Computed values

Calculations on a Cl atom (bonded to Ta; Cl-Ta 2.26 Å; one of 2 alike) of intact adsorbed TaCl5 on fluorinated monoclinic HfO2(-111) with a surface F density of 18.3 × 10¹⁴ cm⁻² (adsorbed at an areal density of 0.76/nm²) with r2SCAN ΔSCF on r2SCAN+rVV10 geometries (remark: not checked against measurements; the surface is metastable, as it has a lower form; partly dissociated, with a bond stretched by over 18%; a bond of the surface opens) yield a Cl 2p3/2 core-electron binding-energy shift relative to molecular TaCl5 in the gas phase, Cl bound to Ta, mean over 5 atoms of 0.51 eV, an initial-state contribution to the Cl 2p3/2 core-level shift relative to Cl bonded to Ta in gaseous TaCl5, a mean over 5 such atoms of 1.33 eV and a final-state component of the Cl 2p3/2 core-level shift (CLS) vs. Cl bonded to Ta in gas-phase TaCl5, mean of 5 such atoms of -0.82 eV.
Calculations on a Cl atom (bonded to 2 F, and to O of the surface) of intact adsorbed ClF3 on hydroxyl-covered wurtzite-type ZnO(0001) bearing 5.6 bridge-bonded OH groups per square nanometer (adsorbed at an areal density of 0.92/nm²) with PBEsol ΔSCF on r2SCAN+rVV10 geometries (remark: not checked against measurements; the slab has an unscreened polarization field; partly dissociated, with a bond stretched by over 18%; at best metastable, as a reacted form is lower; a bond of the surface opens; less sure, as electrons probably drifted into a level that the hole pulls down) yield a ΔBE(Cl 2p3/2) vs. gas-phase ClF3 (reference Cl bonded to 3 F) of -6.24 eV.
Calculations on a Cl atom (in Cl5H5HfN3Si2; bonded to Si; Cl-Si 2.35 Å) of the adsorbed product of the step Hf-N-H* + Si2Cl6 → Hf-N-Si(SiCl3)Cl2* + HCl (earlier: HfCl4 binds at N-H and loses Cl as HCl, then NH3 replaces the grafted group's Cl with NH2, releasing HCl (three times); SiCl3 = trichlorosilyl) on β-Si3N4(0001) with 6.0 NH2 and 6.0 NH per nm² (coverage 0.67 per nm²) with HSE06 ΔSCF on r2SCAN+rVV10 geometries (remark: not checked against measurements; the product may have lower forms) yield a Cl 2p3/2 binding energy minus that of Cl bonded to Si in gaseous Si2Cl6 of -5.26 eV.
Calculations on a Cl atom (in Cl3H2NTa; bonded to Ta; accepting an H bond from O; one of 3 alike) of the adsorbed product of the step O-TaCl4* + NH3 → O-TaCl3(NH2)* + HCl (earlier: TaCl5 binds at O-H and loses Cl as HCl) on α-cristobalite SiO2(101) with 4.9 single silanols per nm² (coverage 0.61 per nm²) with r2SCAN ΔSCF on r2SCAN+rVV10 geometries (remark: not checked against measurements; the product may have lower forms) yield a Cl 2p3/2 core-electron binding-energy shift relative to molecular TaCl5 in the gas phase, Cl bound to Ta, mean over 5 atoms of -1.36 eV, an initial-state contribution to the Cl 2p3/2 core-level shift relative to Cl bonded to Ta in gaseous TaCl5, a mean over 5 such atoms of -0.84 eV and a final-state component of the Cl 2p3/2 core-level shift (CLS) vs. Cl bonded to Ta in gas-phase TaCl5, mean of 5 such atoms of -0.52 eV.
With PBEsol ΔSCF on r2SCAN+rVV10 geometries, we obtain for a Cl atom (bonded to 3 W of the surface; one of 3 alike) of reacted WOCl4 (split into ClOW (on W) and 3 × Cl (on W)) on clean W(110) (adsorbed at an areal density of 0.88/nm²) (remark: not checked against measurements; other products may be lower) a Cl 2p3/2 binding energy shift relative to Cl bonded to W in gas-phase WOCl4 (work function of the adsorbate-free surface added) of -1.49 eV.
Calculations on a Cl atom (bonded to Hf, and to In of the surface) of intact adsorbed HfCl4 on pristine bixbyite-type In2O3(111) (adsorbed at an areal density of 0.56/nm²) with HSE06 ΔSCF on r2SCAN+rVV10 geometries (remark: not checked against measurements; partly dissociated, with a bond stretched by over 18%; at best metastable, as a reacted form is lower) yield a Cl 2p3/2 binding energy minus that of Cl bonded to Hf in gaseous HfCl4 of -2.43 eV.
Calculations on a Cl atom (bonded to Si and Co of the surface; one of 2 alike) of intact adsorbed SnCl4 on clean Si-Co-Si trilayer-terminated CoSi2(111) (adsorbed at an areal density of 0.91/nm²) with r2SCAN ΔSCF on r2SCAN+rVV10 geometries (remark: not checked against measurements; partly dissociated, with a bond stretched by over 18%; at best metastable, as a reacted form is lower) yield a Cl 2p3/2 binding energy shift relative to Cl bonded to Sn in gas-phase SnCl4 (work function of the adsorbate-free surface added) of -2.14 eV, a Cl 2p3/2 BE shift, initial-state part (adsorbate-free surface WF added, reference: Cl bonded to Sn in gas-phase SnCl4) of 0.73 eV and a Cl 2p3/2 BE shift due to final-state effects, referenced to Cl bound to Sn in SnCl4 vapor (WF of the adsorbate-free surface added to the BE) of -2.87 eV.
Calculations on a Cl atom (in Cl4W; bonded to W) of the adsorbed product of the step WCl5 → WCl4* + Cl* on clean Co(0001) (adsorbed at an areal density of 1.19/nm²) with RPBE ΔSCF on r2SCAN+rVV10 geometries (remark: not checked against measurements; the program warned about the relaxation's electronic state; the product may have lower forms) yield a Cl 2p3/2 binding energy shift relative to Cl bonded to H in gas-phase HCl (work function of the adsorbate-free surface added) of -4.35 eV.
With PBEsol ΔSCF on r2SCAN+rVV10 geometries, we obtain for a Cl atom (in Cl2W; bonded to W) of reacted WCl6 (split into Cl2W (on Mo) and 4 × Cl (on Mo)) on clean Mo(110) (adsorbed at an areal density of 0.89/nm²) (remark: not checked against measurements; other products may be lower) a Cl 2p3/2 binding energy shift relative to Cl bonded to W in gas-phase WCl6 (work function of the adsorbate-free surface added) of -2.48 eV.
With PBEsol ΔSCF on r2SCAN+rVV10 geometries, we obtain for a Cl atom (bonded to 2 La of the surface) of reacted Si2Cl6 (split into Cl4Si2 (on La and O) and 2 × Cl (on La)) on bare hexagonal La2O3(0001) (coverage 0.83 per nm²) (remark: not checked against measurements; other products may be lower; a little less sure, as it converged slowly) a Cl 2p3/2 binding energy minus that of Cl bonded to Si in gaseous Si2Cl6 of -4.21 eV.
Calculations on a Cl atom (bonded to Sn of the surface) of reacted SiMe3Cl (split into C3H9Si (on O) and Cl (on Sn)) on bare rutile SnO2(110) (coverage 0.78 per nm²) with r2SCAN ΔSCF on r2SCAN+rVV10 geometries (remark: not checked against measurements; other products may be lower) yield a Cl 2p3/2 core-electron binding energy (CEBE) shift referenced to Cl attached to Si in an isolated Si(CH3)3Cl molecule of -1.05 eV, an initial-state part of the Cl 2p3/2 shift (relative to Cl bonded to Si in gaseous SiMe3Cl) of 0.56 eV and a final-state (screening) part of the Cl 2p3/2 shift (relative to Cl bonded to Si in gaseous SiMe3Cl) of -1.61 eV.
Calculations on a Cl atom (bonded to 3 Ta of the surface) of reacted AlMe2Cl (split into C2H5Al (on Ta), H (on Ta) and Cl (on Ta)) on clean Ta(110) (adsorbed at an areal density of 0.81/nm²) with PBEsol ΔSCF on r2SCAN+rVV10 geometries (remark: not checked against measurements; other products may be lower) yield a core-level Cl 2p3/2 binding-energy shift (relative to Cl bonded to Al in gaseous AlMe2Cl, after adding the adsorbate-free surface's work function) of -0.70 eV.
Calculations on a Cl atom (bonded to Si) of intact adsorbed SiHCl3 on bare (-111) surface of monoclinic ZrO2 (adsorbed at an areal density of 0.75/nm²) with HSE06 ΔSCF on r2SCAN+rVV10 geometries (remark: not checked against measurements; at best metastable, as a reacted form is lower) yield a Cl 2p3/2 binding energy minus that of Cl bonded to Si in gaseous SiHCl3 of -2.44 eV.
With HSE06 ΔSCF on r2SCAN+rVV10 geometries, we obtain for a Cl atom (bonded to Ti, and to Ti of the surface; one of 3 alike) of intact adsorbed TiCl4 on bare (101) surface of anatase TiO2 (adsorbed at an areal density of 0.86/nm²) (remark: not checked against measurements) a Cl 2p3/2 binding energy minus that of Cl bonded to Ti in gaseous TiCl4 of -2.30 eV.
Calculations on a Cl atom (in Cl5Si2; bonded to Si; one of 5 alike) of the adsorbed product of the step Ge-H* + Si2Cl6 → Ge-Si(SiCl3)Cl2* + HCl (SiCl3 = trichlorosilyl) on hydrogen-passivated Ge(100)-2×1 surface with a single H on every dimer atom (adsorbed at an areal density of 0.78/nm²) with PBEsol ΔSCF on r2SCAN+rVV10 geometries (remark: not checked against measurements; the product may have lower forms) yield a Cl 2p3/2 binding energy minus that of Cl bonded to Si in gaseous Si2Cl6 of -1.62 eV.
Calculations on a Cl atom (in Cl4Ta; bonded to Ta) of reacted TaCl5 (split into Cl4Ta (on Ga and O) and Cl (on Ga)) on clean (010) surface of β-Ga2O3 (adsorbed at an areal density of 0.73/nm²) with PBEsol ΔSCF on r2SCAN+rVV10 geometries (remark: not checked against measurements; the surface is metastable, as it has a lower form; other products may be lower) yield a Cl 2p3/2 core-electron binding-energy shift relative to molecular TaCl5 in the gas phase, Cl bound to Ta, mean over 5 atoms of -1.52 eV.
With RPBE ΔSCF on r2SCAN+rVV10 geometries, we obtain for a Cl atom (bonded to 3 Pt of the surface; one of 2 alike) of reacted Cl2 (split into 2 × Cl (on Pt)) on clean Pt(111) (adsorbed at an areal density of 0.94/nm²) (remark: not checked against measurements; other products may be lower) a Cl 2p3/2 XPS BE shift (ref. Cl bonded to Cl in Cl2 gas, adsorbate-free surface WF added) of -3.83 eV.
Calculations on a Cl atom (in Cl5Si2; bonded to Si, and to Cu of the surface; Cl-Si 2.09 Å, Cl-surface Cu 2.60 Å) of reacted Si2Cl6 (split into Cl5Si2 (on Cu) and Cl (on Cu)) on bare Cu(100) (coverage 0.99 per nm²) with r2SCAN ΔSCF on r2SCAN+rVV10 geometries (remark: not checked against measurements; other products may be lower) yield a Cl 2p3/2 binding energy shift relative to Cl bonded to Si in gas-phase Si2Cl6 (work function of the adsorbate-free surface added) of -1.94 eV, a Cl 2p3/2 BE shift, initial-state part (adsorbate-free surface WF added, reference: Cl bonded to Si in gas-phase Si2Cl6) of 0.32 eV and a Cl 2p3/2 BE shift due to final-state effects, referenced to Cl bound to Si in Si2Cl6 vapor (WF of the adsorbate-free surface added to the BE) of -2.26 eV.
With HSE06 ΔSCF on r2SCAN+rVV10 geometries, we obtain for a Cl atom (in ClTi; bonded to Ti) of the adsorbed product of the step O-H* + (O)2TiCl2* → (O)3TiCl* + HCl (earlier: TiCl4 binds at O-H and loses Cl as HCl, then the grafted group loses Cl as HCl to another O-H) on hydroxylated α-Al2O3(0001) surface with 15.3 bridging OH groups per nm² (adsorbed at an areal density of 0.73/nm²) (remark: not checked against measurements; the product may have lower forms) a Cl 2p3/2 binding energy minus that of Cl bonded to Ti in gaseous TiCl4 of -3.07 eV.
Calculations on a Cl atom (bonded to Nb; Cl-Nb 2.34 Å) of intact adsorbed NbCl5 on Ir(111) with a quarter monolayer of O adsorbed at fcc hollows in a (2×2) pattern (adsorbed at an areal density of 0.98/nm²) with r2SCAN ΔSCF on r2SCAN+rVV10 geometries (remark: not checked against measurements; partly dissociated, with a bond stretched by over 18%; at best metastable, as a reacted form is lower; a bond of the surface opens) yield a ΔE_B(Cl 2p3/2) + Φ(adsorbate-free surface), relative to the average over 5 Cl bonded to Nb in gaseous NbCl5 of -2.85 eV, an initial-state part of the Cl 2p3/2 shift (relative to Cl bonded to Nb in gaseous NbCl5, a mean over 5 such atoms, after adding the adsorbate-free surface's work function) of -1.27 eV and a final-state (screening) part of the Cl 2p3/2 shift (relative to Cl bonded to Nb in gaseous NbCl5, a mean over 5 such atoms, after adding the adsorbate-free surface's work function) of -1.58 eV.
Calculations on a Cl atom (bonded to Si, and to Si of the surface) of intact adsorbed Si2Cl6 on Si0.5Ge0.5(100)-p(2×2) (clean, asymmetric-dimer model) (adsorbed at an areal density of 0.82/nm²) with PBEsol ΔSCF on r2SCAN+rVV10 geometries (remark: not checked against measurements; one random arrangement of the alloy; at best metastable, as a reacted form is lower) yield a Cl 2p3/2 binding energy minus that of Cl bonded to Si in gaseous Si2Cl6 of -1.84 eV.
With HSE06 ΔSCF on r2SCAN+rVV10 geometries, we obtain for a Cl atom (bonded to In of the surface) of reacted Cl2 (split into Cl (on In) and Cl (on As)) on clean In0.5Ga0.5As(110) surface (adsorbed at an areal density of 0.69/nm²) (remark: not checked against measurements; the alloy is an ordered stand-in; other products may be lower) a chemical shift ΔE_b of the chlorine 2p3/2 binding energy relative to chlorine bonded to chlorine in Cl2 vapour of -5.46 eV.
With PBEsol ΔSCF on r2SCAN+rVV10 geometries, we obtain for a Cl atom (bonded to Ta, and to Ti of the surface; one of 4 alike) of intact adsorbed TaCl5 on TiSi2(001) (Strukturbericht C54, clean surface) (adsorbed at an areal density of 0.64/nm²) (remark: not checked against measurements; the thin slab distorts; the surface is metastable, as it has a lower form; at best metastable, as a reacted form is lower) a ΔE_B(Cl 2p3/2) + Φ(adsorbate-free surface), relative to the average over 5 Cl bonded to Ta in gaseous TaCl5 of -3.42 eV.
Calculations on a Cl atom (bonded to Ta; one of 4 alike) of intact adsorbed TaCl5 on TiN(111), with a full layer of O in the places of the next N, and H on one O in three (coverage 1.08 per nm²) with RPBE ΔSCF on r2SCAN+rVV10 geometries (remark: not checked against measurements; an idealized termination; a bond of the surface opens) yield a ΔE_B(Cl 2p3/2) + Φ(adsorbate-free surface), relative to the average over 5 Cl bonded to Ta in gaseous TaCl5 of -3.63 eV.